Computed values

Within SevenNet-l3i5 (machine-learned potential), CdPb3SeTe3 [R3m] is found to have an elastic stiffness c44 of 19.75 GPa, a Poisson's ratio (Voigt–Reuss–Hill average) of 0.327, a polycrystalline P-wave velocity of 2.856 km s⁻¹, a polycrystalline transverse sound velocity of 1.448 km s⁻¹ and a Debye characteristic temperature from elastic data of 151.8 K.